Within r2SCAN+rVV10, Be substituting for Cr in C11b Cr2Al [I4/mmm] (1 in 18) is found to have a N(E) within ~0.4 eV of E_F of 0.684 states/eV per atom. Within HISS, Sc_Mo in BaMoO3 [P6_3/mmc] (substitution level 1/8) is found to have a N(E) within ~0.4 eV of E_F of 0.247 states/eV per atom. Within HSE, the (001) surface of IrBiTe [P213] (13.0 Å film) is found to have a theoretical band gap of 0.60 eV. Pt2Cu [P3m1] was studied in LDA, where its N(E) within ~0.4 eV of E_F equals 0.819 states/eV per atom. A neutral Al vacancy (site 1 of 2) in Ag2Al [Cm] (36-atom cell) was studied in r2SCAN+SOC, where its N(E) within ~0.4 eV of E_F equals 0.274 states/eV per atom. Within r²SCAN, KGaTe2 [I-42d] is found to have a density of 4.151 g cm⁻³, a mean distance to the closest neighbouring atom of 2.848 angstrom, a unit-cell edge length a of 7.878 angstrom, a cell length c of 9.385 angstrom and a mean K–neighbor distance (4 nearest neighbors) of 3.504 angstrom. Within GGA-PBEsol, HfTi4MoN6(100) surface [C2/m] (4.5 Å slab) is found to have a work function Φ of 3.59 eV. Within r²SCAN, a film, in (10-10) orientation, of FeCo4Pt (about 10 Å thick, with nickel in place of the outermost cobalt) is found to have a work function Φ of 4.37 eV. Within HSE, Fe2Ge3 [P-4c2] is found to have a theoretical maximum bandgap in the neighbourhood of the Fermi energy of 0.627 eV and a theoretical energy gap between occupied and unoccupied states of 0.627 eV. Ba2PN3(001) surface [P-1] (12.5 Å slab) was studied in r²SCAN, where its electron affinity χ equals 1.08 eV. Within r²SCAN, a two-dimensional crystal of ordered Zr0.5Ti0.5S2 [P2/m] (1 monolayer) is found to have an ionization energy of 6.40 eV. Within HSE, Ca4LaY3Te7S [Cm] (far pair) is found to have a N(E) within ~0.4 eV of E_F of 0.365 states/eV per atom.